Computed values

With LC-ωPBE-D3(BJ)/SMD//B3LYP-D4, we obtain for the aqueous SiF₃-Ge(SiH₃)₃ + OH⁻ reaction (Si–Ge cleavage, SiGe cluster model) (associative pathway, 3 additional explicit waters, etchant concentration 1 mol/L) (remark: this method missed its lab check; the change with temperature is unreliable; rough, as its top isn't a saddle; ωB97M-V's barriers for Ge and SiGe are far above those from measured etch rates) a log10 of the per-bond transition state theory rate in s⁻¹ at 80 °C in 1 M etchant of 5.7.
Calculations on the aqueous cleavage of the Si-O bond of Si(CH=CH2)(CH3)2-OSiH3 (a cluster model of a silylated oxide or low-k film) by F⁻ (associative pathway, 3 additional explicit waters, etchant concentration 1 mol/L) with r2SCAN-D4/SMD//B3LYP-D4 (remark: this method missed its lab check; the change with temperature is unreliable) yield a log10 of the per-bond transition state theory rate in s⁻¹ at 80 °C in 1 M etchant of -1.3.
Calculations on the reaction of SiH(SiH₃)F-SiH₃ with H₂O₂/HCl in water (Si-Si bond oxidation, silicon cluster model) (nonconcerted oxidation, 3 additional explicit H₂O, 1 M preformed etchant complex) with r2SCAN-D4/SMD//B3LYP-D4 (remark: this method missed its lab check; the change with temperature is unreliable) yield a log₁₀(k_TST/s⁻¹) per bond (80 °C, [preassociated etchant] = 1 M) of 2.3.
With ωB97M-V/C-PCM//B3LYP-D4, we obtain for HF-induced Zr–N bond rupture in the oxidized zirconium nitride surface model Zr(OH)₃-NHZr(OH)₃ under aqueous conditions (plus 3 explicit H2O, etchant conc. 1 M, route beginning with attachment of the incoming group to the metal) (remark: this method missed its lab check; the change with temperature is unreliable; the metal has fewer neighbors than in many solids, so may react far more easily than its film; the metal may hold too few waters; ωB97M-V's barriers on metals are below measured ones; forms with a further bridge, which can be much lower, were left out) a log10 of the per-bond transition state theory rate in s⁻¹ at 80 °C in 1 M etchant of 2.3.
With PBE0-D3(BJ)/SMD//B3LYP-D4, we obtain for the aqueous TaO(OH)₂-OTaO(OH)₂ + HF₂⁻ reaction (Ta–O cleavage, Ta₂O₅ cluster model) (1 more explicit water molecule(s), etchant 1 M, mechanism in which the metal first takes up the new group) (remark: this method missed its lab check; the change with temperature is unreliable; the metal has fewer neighbors than in many solids, so may react far more easily than its film; the metal may hold too few waters; with so few waters the barrier may be far off; ωB97M-V's barriers on metals are below measured ones; forms with a further bridge, which can be much lower, were left out) a log10 of the per-bond transition state theory rate in s⁻¹ at 80 °C in 1 M etchant of 4.9.
With LC-ωPBE-D3(BJ)/SMD//B3LYP-D4, we obtain for the aqueous oxidation of the Si-Si bond of Si(OH)-Si at a corner of a ten-atom cage cut from silicon and capped with H, as on a (111) face (a cluster model of silicon) by H2O2 with F⁻ (3 further explicit waters, etchant at 1 mol/L, its parts already together, multistep oxidation) (remark: this method missed its lab check; the change with temperature is unreliable) a log₁₀(k_TST/s⁻¹) per bond (80 °C, [preassociated etchant] = 1 M) of -3.1.
With PBE0-D3(BJ)/SMD//B3LYP-D4, we obtain for the cleavage of the Si–N bond in the silicon nitride model cluster Si(NHSiH₃)(NH₂)₂-NH₂ by aqueous OH⁻ in the presence of N(CH₃)₄⁺ (associative route in 1 M pre-associated etchant with 3 extra explicit solvent waters) (remark: this method missed its lab check; the change with temperature is unreliable; ωB97M-V's Si-N barriers are far below those from measured etch rates) a log₁₀(k_TST/s⁻¹) per bond (80 °C, [preassociated etchant] = 1 M) of 1.2.
Calculations on the Si-C bond-breaking step in wet etching of low-k SiCOH (modeled by the Si(CH₃)(OH)₂-CH₃ cluster) by HF in water (3 more waters included explicitly, 1 mol dm⁻³ etchant, proceeds dissociatively) with PBE0-D3(BJ)/SMD//B3LYP-D4 (remark: this method missed its lab check; the change with temperature is unreliable) yield a log10 of the per-bond transition state theory rate in s⁻¹ at 80 °C in 1 M etchant of -12.1.
Calculations on the aqueous cleavage of the Si-O bond of Si(OSiH3)2(O⁻)-OSiH3 (a cluster model of SiO2 in an alkali) by HF with H3O⁺ (associative route in 1 M pre-associated etchant with 3 extra explicit solvent waters) with ωB97M-V/C-PCM//B3LYP-D4 (remark: this method missed its lab check; the change with temperature is unreliable) yield a log₁₀(k_TST/s⁻¹) per bond (80 °C, [preassociated etchant] = 1 M) of 6.0.
Calculations on the aqueous-phase reaction of HF, with H₃O⁺, on GeH₃-H that breaks its Ge-H bond (3 additional explicit water molecules, 1 M preassociated etchant, direct pathway without adduct formation) with LC-ωPBE-D3(BJ)/SMD//B3LYP-D4 (remark: this method missed its lab check; the change with temperature is unreliable; ωB97M-V's barriers for Ge and SiGe are far above those from measured etch rates) yield a log₁₀(k_TST/s⁻¹) per bond (80 °C, [preassociated etchant] = 1 M) of -8.6.
With r2SCAN-D4/SMD//B3LYP-D4, we obtain for the aqueous cleavage of the Si-O bond of Si(OSiH3)(OH)2-OH (a cluster model of SiO2) by acid hydrolysis with H3O⁺ (3 further explicit waters, etchant at 1 mol/L, associative path) (remark: this method missed its lab check; the change with temperature is unreliable; probably too high, as the hydronium must stay beside the bond) a log10 of the per-bond transition state theory rate in s⁻¹ at 80 °C in 1 M etchant of 1.4 and a log10 of the per-bond transition state theory rate in s⁻¹ at 160 °C in 1 M etchant of 1.7.
With DLPNO-CCSD(T)/CBS//B3LYP-D4 plus ωB97M-V/SMD solvation, we obtain for the aqueous cleavage of the Ge-Ge bond of GeH2(GeH3)-GeH3 (a cluster model of germanium) by F⁻ (no further explicit waters, etchant at 1 mol/L, direct path with no adduct) (remark: this method missed its lab check; the change with temperature is unreliable; rough, as its top isn't a saddle; with so few waters the barrier may be far off; ωB97M-V's barriers for Ge and SiGe are far above those from measured etch rates) a log10 of the per-bond transition state theory rate in s⁻¹ at 80 °C in 1 M etchant of 2.9.
Calculations on the aqueous cleavage of the Si-O bond of SiF-O at a bridgehead of the cage Si(OSiH2O)3SiH (a cluster model of SiO2) by HF2⁻ (associative pathway, 3 additional explicit waters, etchant concentration 1 mol/L) with PBE0-D3(BJ)/SMD//B3LYP-D4 (remark: this method missed its lab check; the change with temperature is unreliable) yield a log10 of the per-bond transition state theory rate in s⁻¹ at 80 °C in 1 M etchant of 3.3.
Calculations on the aqueous cleavage of the Ge-Si bond of Ge(SiH3)(OH)2-SiH3 (a cluster model of SiGe) by OH⁻ (6 further explicit waters, etchant at 1 mol/L, associative path) with r2SCAN-D4/SMD//B3LYP-D4 (remark: this method missed its lab check; the change with temperature is unreliable; ωB97M-V's barriers for Ge and SiGe are far above those from measured etch rates) yield a log10 of the per-bond transition state theory rate in s⁻¹ at 80 °C in 1 M etchant of 0.7.
Calculations on the oxidation of the Si–Ge bond in the SiGe cluster model Si(OH)₃-Ge(SiH₃)₃ by HO₂⁻ in water (multistep oxidation in 1 M etchant with 3 extra explicit solvent waters) with ωB97M-V/C-PCM//B3LYP-D4 (remark: this method missed its lab check; the change with temperature is unreliable; another path, with a much lower barrier, may be taken instead; ωB97M-V's barriers for Ge and SiGe are far above those from measured etch rates) yield a log10 of the per-bond transition state theory rate in s⁻¹ at 80 °C in 1 M etchant of 5.0.
With ωB97M-V/C-PCM//B3LYP-D4, we obtain for the aqueous SiH₂(OH)-SnH₃ + HF₂⁻ reaction (Si–Sn cleavage, SiGeSn cluster model) (associative pathway, 3 additional explicit waters, etchant concentration 1 mol/L) (remark: this method missed its lab check; the change with temperature is unreliable; rough, as its top isn't a saddle) a log10 of the per-bond transition state theory rate in s⁻¹ at 80 °C in 1 M etchant of 5.4.
With LC-ωPBE-D3(BJ)/SMD//B3LYP-D4, we obtain for the wet-etch step in which aqueous H₂O₂ breaks the Hf-O bond of the HfO₂ cluster model Hf(OH)₃-OHf(OH)₃ while keeping its own O-O bond (plus 3 explicit H2O, etchant conc. 1 M, route beginning with attachment of the incoming group to the metal) (remark: this method missed its lab check; the metal has fewer neighbors than in many solids, so may react far more easily than its film; the metal may hold too few waters; ωB97M-V's barriers on metals are below measured ones; forms with a further bridge, which can be much lower, were left out) a log10 of the per-bond transition state theory rate in s⁻¹ at 25 °C in 1 M etchant of 2.7.
Calculations on cleavage of the Si–C bond in Si(CH₃)(OH)₂-CH₃, a molecular model of low-k organosilicate glass, by the OH⁻ ion in water (associative pathway, 3 additional explicit waters, etchant concentration 1 mol/L) with DLPNO-CCSD(T)/CBS//B3LYP-D4 plus ωB97M-V/SMD solvation (remark: this method missed its lab check; the change with temperature is unreliable; B3LYP-D4 and ωB97M-V disagree, so the saddle may be misplaced) yield a log10 of the per-bond transition state theory rate in s⁻¹ at 80 °C in 1 M etchant of -8.6.
Calculations on aqueous-phase oxidation of the Si-Si bond of SiH₃-SiH₃ (Si cluster model) by HO₂⁻ (multistep oxidation in 1 M etchant with 2 extra explicit solvent waters) with DLPNO-CCSD(T)/CBS//B3LYP-D4 plus ωB97M-V/SMD solvation (remark: this method missed its lab check; the change with temperature is unreliable) yield a log10 of the per-bond transition state theory rate in s⁻¹ at 80 °C in 1 M etchant of 4.3.
With PBE0-D3(BJ)/SMD//B3LYP-D4, we obtain for Si–C bond cleavage by aqueous F⁻ in the low-k organosilicate cluster model SiF₃-CH₃ (associative pathway, 6 additional explicit waters, etchant concentration 1 mol/L) (remark: this method missed its lab check; the change with temperature is unreliable) a log10 of the per-bond transition state theory rate in s⁻¹ at 80 °C in 1 M etchant of -6.0.
With ωB97M-V/C-PCM//B3LYP-D4, we obtain for the aqueous cleavage of the Ti-O bond of Ti(OH)3-OTi(OH)3 (a cluster model of TiO2) by F⁻ (no further explicit waters, etchant at 1 mol/L, a path on which the metal first binds the new group) (remark: this method missed its lab check; the change with temperature is unreliable; the metal has fewer neighbors than in many solids, so may react far more easily than its film; the metal may hold too few waters; with so few waters the barrier may be far off; ωB97M-V's barriers on metals are below measured ones; forms with a further bridge, which can be much lower, were left out) a log10 of the per-bond transition state theory rate in s⁻¹ at 80 °C in 1 M etchant of 5.6.
Calculations on the aqueous oxidation of the Ge-H bond of GeH(SiH3)2-H (a cluster model of SiGe) by H2SO5 (3 further explicit waters, etchant at 1 mol/L, its parts already together, one-step oxidation) with PBE0-D3(BJ)/SMD//B3LYP-D4 (remark: this method missed its lab check; the change with temperature is unreliable; B3LYP-D4 and ωB97M-V disagree, so the saddle may be misplaced; ωB97M-V's barriers for Ge and SiGe are far above those from measured etch rates) yield a log₁₀(k_TST/s⁻¹) per bond (80 °C, [preassociated etchant] = 1 M) of -3.3 and a log₁₀(k_TST/s⁻¹) per bond (130 °C, [preassociated etchant] = 1 M) of -2.4.
With ωB97M-V/C-PCM//B3LYP-D4, we obtain for H₃O⁺-mediated Sc–O bond hydrolysis in Sc(OH)₂(H₂O)–OSc(OH)₂(H₂O) (Sc₂O₃ cluster model) in aqueous solution (reactants plus 3 explicit H2O, etchant conc. 1 M, hydrolysis route) (remark: this method missed its lab check; the change with temperature is unreliable; the metal has fewer neighbors than in many solids, so may react far more easily than its film; the metal may hold too few waters; ωB97M-V's barriers on metals are below measured ones; forms with a further bridge, which can be much lower, were left out) a log10 of the per-bond transition state theory rate in s⁻¹ at 80 °C in 1 M etchant of 5.4 and a log10 of the per-bond transition state theory rate in s⁻¹ at 160 °C in 1 M etchant of 6.5.
With PBE0-D3(BJ)/SMD//B3LYP-D4, we obtain for the aqueous cleavage of the Ti-O bond of Ti(OH)3-OTi(OH)3 (a cluster model of TiO2) by water (3 further explicit waters, in pure water, hydrolysis) (remark: this method missed its lab check; the change with temperature is unreliable; the metal has fewer neighbors than in many solids, so may react far more easily than its film; the metal may hold too few waters; ωB97M-V's barriers on metals are below measured ones; forms with a further bridge, which can be much lower, were left out) a base-10 logarithm of the per-bond Eyring rate (s⁻¹) in neat water at 80 °C of 3.7 and a base-10 logarithm of the per-bond Eyring rate (s⁻¹) in neat water at 160 °C of 3.4.
With ωB97M-V/C-PCM//B3LYP-D4, we obtain for the aqueous cleavage of the B-O bond of B(OH)2-OSi(OH)3 (a cluster model of borosilicate glass) by H3PO4 (no further explicit waters, etchant at 1 mol/L, associative path) (remark: this method missed its lab check; the change with temperature is unreliable) a log10 of the per-bond transition state theory rate in s⁻¹ at 80 °C in 1 M etchant of 3.9 and a log10 of the per-bond transition state theory rate in s⁻¹ at 160 °C in 1 M etchant of 3.9.
With LC-ωPBE-D3(BJ)/SMD//B3LYP-D4, we obtain for the reaction of HCl with Sc(OH)₂(H₂O)–NHSc(OH)₂(H₂O) (model compound for ScN) that cleaves the Sc–N linkage in aqueous solution (explicit solvation by 3 extra waters, 1 molar etchant in preassociated form, bond from metal to entering group formed first) (remark: this method missed its lab check; the metal has fewer neighbors than in many solids, so may react far more easily than its film; the metal may hold too few waters; ωB97M-V's barriers on metals are below measured ones; forms with a further bridge, which can be much lower, were left out) a log₁₀(k_TST/s⁻¹) per bond (25 °C, [preassociated etchant] = 1 M) of 1.5.
Calculations on Ge-Ge bond oxidation by aqueous peracetic acid (Ge cluster model Ge(OH)F₂-GeH₃) (multistep oxidation in 1 M etchant with 3 extra explicit solvent waters) with PBE0-D3(BJ)/SMD//B3LYP-D4 (remark: this method missed its lab check; the change with temperature is unreliable; B3LYP-D4 and ωB97M-V disagree, so the saddle may be misplaced; ωB97M-V's barriers for Ge and SiGe are far above those from measured etch rates) yield a log10 of the per-bond transition state theory rate in s⁻¹ at 80 °C in 1 M etchant of -1.5.
With ωB97M-V/C-PCM//B3LYP-D4, we obtain for the aqueous-phase hydrolysis of the Si-N linkage by water in the SiF₃-NHSi(CH₃)₃ cluster representing SiCN (in neat water with 3 additional explicit waters, associative route) (remark: this method missed its lab check; the change with temperature is unreliable; rough, as its top isn't a saddle; ωB97M-V's Si-N barriers are far below those from measured etch rates) a base-10 logarithm of the per-bond Eyring rate (s⁻¹) in neat water at 80 °C of 5.8 and a base-10 logarithm of the per-bond Eyring rate (s⁻¹) in neat water at 160 °C of 5.4.
With ωB97M-V/C-PCM//B3LYP-D4, we obtain for H₃PO₄-mediated Al–N bond scission in aqueous [Al(OH)₃–NH₂]⁻ (cluster model for AlN in alkaline media) (plus 3 explicit H2O, etchant conc. 1 M, route beginning with attachment of the incoming group to the metal) (remark: this method missed its lab check; the change with temperature is unreliable; the metal has fewer neighbors than in many solids, so may react far more easily than its film; the metal may hold too few waters; ωB97M-V's barriers on metals are below measured ones) a log10 of the per-bond transition state theory rate in s⁻¹ at 80 °C in 1 M etchant of 10.8 and a log10 of the per-bond transition state theory rate in s⁻¹ at 160 °C in 1 M etchant of 11.3.
Calculations on the aqueous-phase hydrolysis of the Sn-O linkage by water in the Sn(OH)F₂-OSn(OH)₃ cluster representing SnO₂ (extra explicit H2O: 3, medium: pure water, reaction: hydrolysis) with ωB97M-V/C-PCM//B3LYP-D4 (remark: this method missed its lab check; the change with temperature is unreliable; the metal has fewer neighbors than in many solids, so may react far more easily than its film; the metal may hold too few waters; ωB97M-V's barriers on metals are below measured ones; forms with a further bridge, which can be much lower, were left out) yield a base-10 logarithm of the per-bond Eyring rate (s⁻¹) in neat water at 80 °C of 4.9 and a base-10 logarithm of the per-bond Eyring rate (s⁻¹) in neat water at 160 °C of 6.4.
With LC-ωPBE-D3(BJ)/SMD//B3LYP-D4, we obtain for the aqueous cleavage of the Si-O bond of Si(OSiH3)(CH3)2-OSiH3 (a cluster model of a low-k organosilicate) by OH⁻ with N(CH3)4⁺ (3 further explicit waters, etchant at 1 mol/L, its parts already together, associative path) (remark: this method missed its lab check; the change with temperature is unreliable) a log₁₀(k_TST/s⁻¹) per bond (80 °C, [preassociated etchant] = 1 M) of 1.7.
With r2SCAN-D4/SMD//B3LYP-D4, we obtain for the aqueous SiF₃-N(CH₃)₂ + OH⁻ reaction (Si–N cleavage, SiCN cluster model) (associative pathway, 3 additional explicit waters, etchant concentration 1 mol/L) (remark: this method missed its lab check; the change with temperature is unreliable; ωB97M-V's Si-N barriers are far below those from measured etch rates) a log10 of the per-bond transition state theory rate in s⁻¹ at 80 °C in 1 M etchant of 5.3.